Relaxed structures from a DFT study of the solute Al on the (111) surface of Ir (Fm-3m); unreconstructed, with the B step (close-packed, with a triangular microfacet), on the vicinal (332) surface with terraces 12.5 Å wide, one Al per 8.1 Å of step

They can include metastable forms, forms that only their symmetry keeps from distorting, and reference structures, such as a clean host or a free molecule. Many lattices were held, and may come from another functional.

A slab (1 Al and 80 Ir atoms), relaxed in PBEsol with the first 39 atoms held:
81
Lattice="8.1361 0 0 0 12.7206 0 0 0 24.6" pbc="T T F"
Ir 1.356 8.095 5.485
Ir 4.068 8.095 5.485
Ir 6.78 8.095 5.485
Ir 0 10.408 5.894
Ir 2.712 10.408 5.894
Ir 5.424 10.408 5.894
Ir 1.356 0 6.303
Ir 4.068 0 6.303
Ir 6.78 0 6.303
Ir 0 2.313 6.711
Ir 2.712 2.313 6.711
Ir 5.424 2.313 6.711
Ir 1.356 4.626 7.12
Ir 4.068 4.626 7.12
Ir 6.78 4.626 7.12
Ir 0 6.939 7.529
Ir 2.712 6.939 7.529
Ir 5.424 6.939 7.529
Ir 1.356 9.251 7.938
Ir 4.068 9.251 7.938
Ir 6.78 9.251 7.938
Ir 0 11.564 8.347
Ir 2.712 11.564 8.347
Ir 5.424 11.564 8.347
Ir 1.356 1.156 8.756
Ir 4.068 1.156 8.756
Ir 6.78 1.156 8.756
Ir 0 3.469 9.165
Ir 2.712 3.469 9.165
Ir 5.424 3.469 9.165
Ir 1.356 5.782 9.573
Ir 4.068 5.782 9.573
Ir 6.78 5.782 9.573
Ir 0 8.095 9.982
Ir 2.712 8.095 9.982
Ir 5.424 8.095 9.982
Ir 1.356 10.408 10.391
Ir 4.068 10.408 10.391
Ir 6.78 10.408 10.391
Ir 2.718 0.004 10.768
Ir 5.418 0.004 10.768
Ir 0 12.717 10.781
Ir 1.355 2.311 11.198
Ir 4.068 2.32 11.205
Ir 6.781 2.311 11.198
Ir 0 4.617 11.63
Ir 2.71 4.61 11.617
Ir 5.426 4.61 11.617
Ir 1.355 6.907 12.023
Ir 4.068 6.906 12.027
Ir 6.781 6.907 12.023
Ir 0 9.247 12.416
Ir 2.705 9.24 12.427
Ir 5.431 9.24 12.427
Ir 1.34 11.541 12.835
Ir 6.796 11.541 12.835
Ir 4.068 11.567 12.806
Ir 0 1.112 13.215
Ir 2.719 1.121 13.202
Ir 5.417 1.121 13.202
Ir 1.358 3.442 13.619
Ir 6.778 3.442 13.619
Ir 4.068 3.476 13.622
Ir 2.709 5.82 14.137
Ir 5.427 5.82 14.137
Ir 0 5.846 14.155
Ir 1.364 8.117 14.424
Ir 4.068 8.119 14.439
Ir 6.772 8.117 14.424
Ir 2.744 10.399 14.817
Ir 5.392 10.399 14.817
Al 0 10.397 14.946
Ir 1.356 0.012 15.226
Ir 6.78 0.012 15.226
Ir 4.068 12.701 15.216
Ir 0 2.265 15.625
Ir 2.703 2.27 15.619
Ir 5.433 2.27 15.619
Ir 1.354 4.5 15.973
Ir 4.068 4.473 15.99
Ir 6.782 4.5 15.973

A slab (1 Al and 80 Ir atoms), relaxed in PBEsol with the first 39 atoms held:
81
Lattice="8.1361 0 0 0 12.7206 0 0 0 24.6" pbc="T T F"
Ir 1.356 8.095 5.485
Ir 4.068 8.095 5.485
Ir 6.78 8.095 5.485
Ir 0 10.408 5.894
Ir 2.712 10.408 5.894
Ir 5.424 10.408 5.894
Ir 1.356 0 6.303
Ir 4.068 0 6.303
Ir 6.78 0 6.303
Ir 0 2.313 6.711
Ir 2.712 2.313 6.711
Ir 5.424 2.313 6.711
Ir 1.356 4.626 7.12
Ir 4.068 4.626 7.12
Ir 6.78 4.626 7.12
Ir 0 6.939 7.529
Ir 2.712 6.939 7.529
Ir 5.424 6.939 7.529
Ir 1.356 9.251 7.938
Ir 4.068 9.251 7.938
Ir 6.78 9.251 7.938
Ir 0 11.564 8.347
Ir 2.712 11.564 8.347
Ir 5.424 11.564 8.347
Ir 1.356 1.156 8.756
Ir 4.068 1.156 8.756
Ir 6.78 1.156 8.756
Ir 0 3.469 9.165
Ir 2.712 3.469 9.165
Ir 5.424 3.469 9.165
Ir 1.356 5.782 9.573
Ir 4.068 5.782 9.573
Ir 6.78 5.782 9.573
Ir 0 8.095 9.982
Ir 2.712 8.095 9.982
Ir 5.424 8.095 9.982
Ir 1.356 10.408 10.391
Ir 4.068 10.408 10.391
Ir 6.78 10.408 10.391
Ir 0 12.719 10.776
Ir 2.713 12.714 10.775
Ir 5.423 12.714 10.775
Ir 1.357 2.315 11.197
Ir 4.068 2.318 11.198
Ir 6.78 2.315 11.197
Ir 0 4.614 11.646
Ir 2.707 4.618 11.632
Ir 5.429 4.618 11.632
Ir 1.353 6.897 12.041
Ir 4.068 6.908 12.026
Ir 6.783 6.897 12.041
Ir 0 9.222 12.423
Ir 2.718 9.234 12.412
Ir 5.418 9.234 12.412
Ir 1.354 11.552 12.823
Ir 4.068 11.563 12.819
Ir 6.783 11.552 12.823
Ir 0 1.119 13.2
Ir 2.715 1.119 13.203
Ir 5.421 1.119 13.203
Ir 1.355 3.444 13.623
Ir 4.068 3.436 13.628
Ir 6.781 3.444 13.623
Ir 2.738 5.827 14.149
Ir 5.399 5.827 14.149
Al 0 5.881 14.215
Ir 4.068 8.125 14.422
Ir 1.356 8.15 14.428
Ir 6.78 8.15 14.428
Ir 0 10.4 14.824
Ir 2.713 10.417 14.822
Ir 5.423 10.417 14.822
Ir 1.358 0.003 15.221
Ir 6.778 0.003 15.221
Ir 4.068 12.693 15.222
Ir 0 2.27 15.607
Ir 2.715 2.267 15.619
Ir 5.421 2.267 15.619
Ir 1.322 4.499 15.966
Ir 4.068 4.501 15.973
Ir 6.814 4.499 15.966

A slab (1 Al and 80 Ir atoms), relaxed in PBEsol with the first 39 atoms held:
81
Lattice="8.1361 0 0 0 12.7206 0 0 0 24.6" pbc="T T F"
Ir 1.356 8.095 5.485
Ir 4.068 8.095 5.485
Ir 6.78 8.095 5.485
Ir 0 10.408 5.894
Ir 2.712 10.408 5.894
Ir 5.424 10.408 5.894
Ir 1.356 0 6.303
Ir 4.068 0 6.303
Ir 6.78 0 6.303
Ir 0 2.313 6.711
Ir 2.712 2.313 6.711
Ir 5.424 2.313 6.711
Ir 1.356 4.626 7.12
Ir 4.068 4.626 7.12
Ir 6.78 4.626 7.12
Ir 0 6.939 7.529
Ir 2.712 6.939 7.529
Ir 5.424 6.939 7.529
Ir 1.356 9.251 7.938
Ir 4.068 9.251 7.938
Ir 6.78 9.251 7.938
Ir 0 11.564 8.347
Ir 2.712 11.564 8.347
Ir 5.424 11.564 8.347
Ir 1.356 1.156 8.756
Ir 4.068 1.156 8.756
Ir 6.78 1.156 8.756
Ir 0 3.469 9.165
Ir 2.712 3.469 9.165
Ir 5.424 3.469 9.165
Ir 1.356 5.782 9.573
Ir 4.068 5.782 9.573
Ir 6.78 5.782 9.573
Ir 0 8.095 9.982
Ir 2.712 8.095 9.982
Ir 5.424 8.095 9.982
Ir 1.356 10.408 10.391
Ir 4.068 10.408 10.391
Ir 6.78 10.408 10.391
Ir 2.715 12.712 10.78
Ir 5.424 12.717 10.778
Ir 8.133 12.712 10.78
Ir 1.356 2.294 11.163
Ir 4.067 2.316 11.203
Ir 6.782 2.316 11.203
Ir 2.714 4.608 11.623
Ir 5.424 4.619 11.628
Ir 8.134 4.608 11.623
Ir 1.356 6.902 12.029
Ir 4.07 6.91 12.023
Ir 6.779 6.91 12.023
Ir -0.001 9.235 12.421
Ir 2.713 9.235 12.421
Ir 5.424 9.233 12.424
Ir 4.066 11.549 12.816
Ir 6.783 11.549 12.816
Ir 1.356 11.562 12.831
Ir 0.004 1.132 13.207
Ir 2.708 1.132 13.207
Ir 5.424 1.12 13.208
Ir 1.356 3.459 13.623
Ir 4.058 3.45 13.631
Ir 6.79 3.45 13.631
Ir 0.005 5.806 14.12
Ir 2.707 5.806 14.12
Ir 5.424 5.845 14.155
Ir 1.356 8.116 14.421
Ir 4.067 8.122 14.432
Ir 6.781 8.122 14.432
Ir 2.715 10.398 14.82
Ir 5.424 10.433 14.825
Ir 8.134 10.398 14.82
Ir 1.356 0.014 15.229
Ir 4.066 12.707 15.223
Ir 6.782 12.707 15.223
Ir 2.725 2.26 15.614
Ir 5.424 2.27 15.634
Ir 8.123 2.26 15.614
Al 1.356 4.499 16.012
Ir 4.093 4.495 15.987
Ir 6.755 4.495 15.987

A slab (1 Al and 81 Ir atoms), relaxed in PBEsol with the first 39 atoms held:
82
Lattice="8.1361 0 0 0 12.7206 0 0 0 24.6" pbc="T T F"
Ir 1.356 8.095 5.485
Ir 4.068 8.095 5.485
Ir 6.78 8.095 5.485
Ir 0 10.408 5.894
Ir 2.712 10.408 5.894
Ir 5.424 10.408 5.894
Ir 1.356 0 6.303
Ir 4.068 0 6.303
Ir 6.78 0 6.303
Ir 0 2.313 6.711
Ir 2.712 2.313 6.711
Ir 5.424 2.313 6.711
Ir 1.356 4.626 7.12
Ir 4.068 4.626 7.12
Ir 6.78 4.626 7.12
Ir 0 6.939 7.529
Ir 2.712 6.939 7.529
Ir 5.424 6.939 7.529
Ir 1.356 9.251 7.938
Ir 4.068 9.251 7.938
Ir 6.78 9.251 7.938
Ir 0 11.564 8.347
Ir 2.712 11.564 8.347
Ir 5.424 11.564 8.347
Ir 1.356 1.156 8.756
Ir 4.068 1.156 8.756
Ir 6.78 1.156 8.756
Ir 0 3.469 9.165
Ir 2.712 3.469 9.165
Ir 5.424 3.469 9.165
Ir 1.356 5.782 9.573
Ir 4.068 5.782 9.573
Ir 6.78 5.782 9.573
Ir 0 8.095 9.982
Ir 2.712 8.095 9.982
Ir 5.424 8.095 9.982
Ir 1.356 10.408 10.391
Ir 4.068 10.408 10.391
Ir 6.78 10.408 10.391
Ir 2.712 12.712 10.78
Ir 5.425 12.711 10.782
Ir 8.135 12.711 10.782
Ir 1.353 2.307 11.193
Ir 4.071 2.307 11.193
Ir 6.78 2.313 11.2
Ir 2.712 4.593 11.587
Ir 5.425 4.612 11.628
Ir 8.135 4.612 11.628
Ir 1.354 6.912 12.032
Ir 4.071 6.912 12.032
Ir 6.78 6.91 12.023
Ir 0.004 9.235 12.416
Ir 2.712 9.228 12.439
Ir 5.42 9.235 12.416
Ir 6.78 11.542 12.831
Ir 1.358 11.553 12.832
Ir 4.066 11.553 12.832
Ir 0.001 1.127 13.211
Ir 2.712 1.132 13.214
Ir 5.423 1.127 13.211
Ir 6.78 3.439 13.626
Ir 1.355 3.45 13.628
Ir 4.069 3.45 13.628
Ir 2.712 5.763 14.027
Ir 5.448 5.83 14.147
Ir 8.113 5.83 14.147
Ir 6.78 8.125 14.423
Ir 1.352 8.122 14.495
Ir 4.072 8.122 14.495
Ir 0 10.41 14.827
Ir 2.712 10.424 14.836
Ir 5.424 10.41 14.827
Ir 1.355 0.008 15.231
Ir 4.069 0.008 15.231
Ir 6.78 12.718 15.227
Ir 0.001 2.277 15.629
Ir 2.712 2.3 15.632
Ir 5.423 2.277 15.629
Ir 1.347 4.537 16.008
Ir 4.077 4.537 16.008
Ir 6.78 4.499 15.984
Al 2.712 6.773 16.283

A slab (1 Al and 81 Ir atoms), relaxed in PBEsol with the first 39 atoms held:
82
Lattice="8.1361 0 0 0 12.7206 0 0 0 24.6" pbc="T T F"
Ir 1.356 8.095 5.485
Ir 4.068 8.095 5.485
Ir 6.78 8.095 5.485
Ir 0 10.408 5.894
Ir 2.712 10.408 5.894
Ir 5.424 10.408 5.894
Ir 1.356 0 6.303
Ir 4.068 0 6.303
Ir 6.78 0 6.303
Ir 0 2.313 6.711
Ir 2.712 2.313 6.711
Ir 5.424 2.313 6.711
Ir 1.356 4.626 7.12
Ir 4.068 4.626 7.12
Ir 6.78 4.626 7.12
Ir 0 6.939 7.529
Ir 2.712 6.939 7.529
Ir 5.424 6.939 7.529
Ir 1.356 9.251 7.938
Ir 4.068 9.251 7.938
Ir 6.78 9.251 7.938
Ir 0 11.564 8.347
Ir 2.712 11.564 8.347
Ir 5.424 11.564 8.347
Ir 1.356 1.156 8.756
Ir 4.068 1.156 8.756
Ir 6.78 1.156 8.756
Ir 0 3.469 9.165
Ir 2.712 3.469 9.165
Ir 5.424 3.469 9.165
Ir 1.356 5.782 9.573
Ir 4.068 5.782 9.573
Ir 6.78 5.782 9.573
Ir 0 8.095 9.982
Ir 2.712 8.095 9.982
Ir 5.424 8.095 9.982
Ir 1.356 10.408 10.391
Ir 4.068 10.408 10.391
Ir 6.78 10.408 10.391
Ir 5.424 0.001 10.773
Ir 2.715 12.717 10.781
Ir 8.133 12.717 10.781
Ir 1.356 2.312 11.199
Ir 4.074 2.315 11.202
Ir 6.774 2.315 11.202
Ir 0 4.609 11.622
Ir 2.712 4.609 11.622
Ir 5.424 4.61 11.623
Ir 1.356 6.906 12.032
Ir 4.069 6.901 12.026
Ir 6.779 6.901 12.026
Ir 0.01 9.239 12.421
Ir 2.702 9.239 12.421
Ir 5.424 9.236 12.414
Ir 1.356 11.548 12.845
Ir 4.06 11.555 12.827
Ir 6.788 11.555 12.827
Ir 0.003 1.114 13.209
Ir 2.709 1.114 13.209
Ir 5.424 1.117 13.215
Ir 1.356 3.441 13.62
Ir 4.067 3.446 13.622
Ir 6.781 3.446 13.622
Ir 2.715 5.819 14.143
Ir 5.424 5.819 14.14
Ir 8.133 5.819 14.143
Ir 1.356 8.098 14.424
Ir 4.072 8.099 14.42
Ir 6.776 8.099 14.42
Ir 5.424 10.397 14.822
Ir 2.785 10.36 14.857
Ir 8.063 10.36 14.857
Ir 4.082 0.007 15.229
Ir 6.767 0.007 15.229
Ir 1.356 0.069 15.279
Ir 2.726 2.289 15.628
Ir 5.424 2.286 15.627
Ir 8.123 2.289 15.628
Ir 1.356 4.505 15.979
Ir 4.068 4.509 15.984
Ir 6.78 4.509 15.984
Al 1.356 10.854 16.781

A slab (1 Al and 81 Ir atoms), relaxed in PBEsol with the first 39 atoms held:
82
Lattice="8.1361 0 0 0 12.7206 0 0 0 24.6" pbc="T T F"
Ir 1.356 8.095 5.485
Ir 4.068 8.095 5.485
Ir 6.78 8.095 5.485
Ir 0 10.408 5.894
Ir 2.712 10.408 5.894
Ir 5.424 10.408 5.894
Ir 1.356 0 6.303
Ir 4.068 0 6.303
Ir 6.78 0 6.303
Ir 0 2.313 6.711
Ir 2.712 2.313 6.711
Ir 5.424 2.313 6.711
Ir 1.356 4.626 7.12
Ir 4.068 4.626 7.12
Ir 6.78 4.626 7.12
Ir 0 6.939 7.529
Ir 2.712 6.939 7.529
Ir 5.424 6.939 7.529
Ir 1.356 9.251 7.938
Ir 4.068 9.251 7.938
Ir 6.78 9.251 7.938
Ir 0 11.564 8.347
Ir 2.712 11.564 8.347
Ir 5.424 11.564 8.347
Ir 1.356 1.156 8.756
Ir 4.068 1.156 8.756
Ir 6.78 1.156 8.756
Ir 0 3.469 9.165
Ir 2.712 3.469 9.165
Ir 5.424 3.469 9.165
Ir 1.356 5.782 9.573
Ir 4.068 5.782 9.573
Ir 6.78 5.782 9.573
Ir 0 8.095 9.982
Ir 2.712 8.095 9.982
Ir 5.424 8.095 9.982
Ir 1.356 10.408 10.391
Ir 4.068 10.408 10.391
Ir 6.78 10.408 10.391
Ir 0 12.714 10.788
Ir 2.716 12.717 10.776
Ir 5.42 12.717 10.776
Ir 1.358 2.317 11.198
Ir 4.068 2.32 11.198
Ir 6.778 2.317 11.198
Ir 0 4.612 11.622
Ir 2.712 4.61 11.625
Ir 5.425 4.61 11.625
Ir 1.358 6.902 12.028
Ir 4.068 6.902 12.023
Ir 6.779 6.902 12.028
Ir 0 9.235 12.405
Ir 2.709 9.24 12.42
Ir 5.428 9.24 12.42
Ir 1.348 11.556 12.839
Ir 4.068 11.555 12.83
Ir 6.788 11.556 12.839
Ir 0 1.113 13.219
Ir 2.714 1.126 13.195
Ir 5.423 1.126 13.195
Ir 1.353 3.435 13.622
Ir 4.068 3.446 13.623
Ir 6.783 3.435 13.622
Ir 0 5.822 14.145
Ir 2.714 5.826 14.144
Ir 5.422 5.826 14.144
Ir 1.357 8.11 14.418
Ir 4.068 8.111 14.42
Ir 6.779 8.11 14.418
Ir 2.73 10.39 14.823
Ir 5.406 10.39 14.823
Ir 0 10.353 14.862
Ir 4.068 -0.001 15.22
Ir 1.396 0.008 15.287
Ir 6.74 0.008 15.287
Ir 0 2.293 15.634
Ir 2.717 2.282 15.62
Ir 5.419 2.282 15.62
Ir 1.358 4.504 15.977
Ir 4.068 4.506 15.982
Ir 6.778 4.504 15.977
Al 0 11.619 16.979
